{"compound": "Ga vacancy with added H near the interface of Si3N4 on the polar faces of Al0.25Ga0.75N", "system": "in Al0.25Ga0.75N, 3.2 Å from the metal-polar Al0.25Ga0.75N(0001)/Si3N4 interface (no. 1)", "method": "r2SCAN", "remark": "one site in one model; this method missed its lab check", "bond length N-H (q = -2) [Å]": 1.030, "harmonic N–H stretching wavenumber in charge state -2 [1/cm]": 3285, "anharmonic N–H stretch-mode frequency at charge state -2 [1/cm]": 3110, "N-D stretch frequency in the harmonic approximation, charge state -2 [1/cm]": 2400, "anharmonic N-D LVM wavenumber, q = -2 [1/cm]": 2307}